Calculated properties

crystal, symmetry, case, method, remark, result
"shorted BaTiO₃-based FeCAP (P4mm phase, (001) orientation) with Ir(001) electrodes", -, "16 cation planes thick, ending in TiO2 below and BaO above, fcc Ir strained to fit the film, abrupt single-domain model", r2SCAN+rVV10, not checked against measurements, energy difference between the polarities (polarized up minus down) -0.72 J/m²
AlAu, "P2₁/m, #11", "Al on Au's site paired with one Au vacancy, beta = 92°", r2SCAN meta-GGA, this method missed its lab check on diffusion in compounds; a lower path may exist; the path runs obliquely to this direction, "migration barrier (across (100)) 1.34 eV; activation energy of diffusion, formation plus migration (across (100), stoichiometric crystal at 300 °C) 2.79 eV; migration barrier counted from the lowest metastable state on its path (across (100)) 1.30 eV; migration barrier (across (001)) 1.34 eV; activation energy of diffusion, formation plus migration (across (001), stoichiometric crystal at 300 °C) 2.79 eV; migration barrier counted from the lowest metastable state on its path (across (001)) 1.30 eV"
ordered Ga₀.₁₂₅Al₀.₈₇₅N, "Cm, #8", "chlorine substitutional on nitrogen (Cl_N), ordered alloy, Wyckoff position 4b coordinated by 3 Al and 1 Ga atoms at 1.90 Å on average", r2SCAN with HSE06 band edges, -, zero phonon line (hole capture at charge +1) 4.28 eV; relaxation energy (hole capture at charge +1) 1.33 eV; mean phonon energy (hole capture at charge +1) 71 meV; lower bound on the Huang Rhys factor (hole capture at charge +1) 18.8; classical barrier to nonradiative capture (hole capture at charge +1) 1.63 eV; emission width at 300 K (hole capture at charge +1) 0.77 eV
LaPdP, P63/mmc, r2SCAN structure, DFT (PBEsol), -, ballistic conductance per area (across the (0001) plane) 0.0697 ×10¹⁵ S/m²; ballistic conductance per area (across the (10-10) plane) 0.153 ×10¹⁵ S/m²; ballistic conductance per area (across the (11-20) plane) 0.151 ×10¹⁵ S/m²; ballistic conductance per area (across the (10-11) plane) 0.144 ×10¹⁵ S/m²